Task: estimate the optB88-vdW result for a Ni substitutional on Al in 211 MAX phase Nb2AlC (1/8 substitution) (remark: doubtful: it includes the strain energy of another functional's geometry).
Answer: substitution energy 1.46 eV

Task: estimate the PBEsol result for TiVN (P4/nmm).
Answer: density of states within about 0.4 eV of the Fermi level 0.497 states/eV per atom